Computed values

When monoclinic Ge2 Ni1 Pd3 Si2 (space group Pm, no. 6) is calculated with PET-OMat-S (machine-learned potential), the formation energy per atom is -0.44 eV atom⁻¹.
We ran DFT-r2SCAN on tetragonal Ba2 O9 Pb1 Sn3 (space group P4/mmm, no. 123) (+3% uniaxial strain along [100], other dimensions held) and found that its uniaxial tensile stress (negative in compression) is 7.553 GPa.